First-principles data

Task: estimate the DFT-PBEsol result for the (11-20) surface of AgMnSe2 (R3m) (3.7 Å film) (remark: not the ground state).
Answer: DOS within ~0.2 eV of E_F 0.510 states/eV per atom, near-E_F spin polarization -13.26 % and largest local spin magnetic moment μ_spin 3.507 Bohr magnetons

Task: estimate the DFT-r2SCAN result for the (100) surface plane of MgAg8Sn2 (C2/m, No. 12) (14.6 Å thick).
Answer: E_vac − E_F 4.4 eV

Task: estimate the DFT-PBEsol result for the (100) surface plane of TbNi2B2C (I4/mmm, No. 139) (7.0 Å thick).
Answer: magnetic moment per atom 1.0 μB per atom

Task: estimate the PET-OMat-S (machine-learned potential) result for Zr8Si (I4/mmm).
Answer: lowest Γ-point phonon frequency excluding acoustic modes (imaginary reported as negative) 78.83 cm⁻¹

Task: estimate the r2SCAN+SOC result for Pt2Cu3 (Pm).
Answer: DOS within ~0.4 eV of E_F 0.534 states/eV per atom

Q: What does r2SCAN+rVV10 give for the (010) surface plane of CsCo3O6 (C2/m, No. 12) (8.4 Å thick)?
A: The largest local spin magnetic moment μ_spin is 2.056 Bohr magnetons.

Task: estimate the DFT-HSE06 result for O substituting for F (site 1 of 3) in ZnInF5 (C2/c) (1 in 20).
Answer: lattice parameter along the a axis 8.784 Å, lattice constant b 6.520 Å, cell parameter along the c axis 7.392 Å, avg. dopant–NN distance (3 neighbors) 2.072 Å and change in cell volume per atom 0.563 %

Q: What does DFT (LDA) give for a substitutional S impurity at the Te site (site 1 of 2) in Cd5Se3Te2 (Cm, No. 8) (1 in every 6 substituted) (remark: doubtful: it includes the strain energy of another functional's geometry)?
A: The substitutional energy is -0.7 eV.

Task: estimate the DFT-PBEsol result for a substitutional Al impurity at the Pt site in Y2PtAg (P4/mmm, No. 123) (1 in every 8 substituted).
Answer: substitutional energy 1.5 eV

Q: What does DFT-HSE06 give for the (10-10) surface plane of RuCoNi2 (R-3m, No. 166) (5.1 Å thick) (remark: doubtful)?
A: The E_vac − E_F is 4.4 eV.

Task: estimate the DFT-PBEsol result for the (001) surface plane of Ti5C4O (Immm, No. 71) (7.6 Å thick).
Answer: surface energy per unit area 3.7 J/m²

Task: estimate the r2SCAN0 result for a neutral Bi-site vacancy (site 1 of 2) in TiBi2FeO6 (R3, No. 146) (calculated in a cell of 30 atoms).
Answer: calculated largest energy gap near the Fermi level 4.247 eV, calculated electronic gap between occupied and empty levels 4.247 eV, total magnetization of the cell 15 Bohr magnetons and largest local spin magnetic moment μ_spin 4.230 Bohr magnetons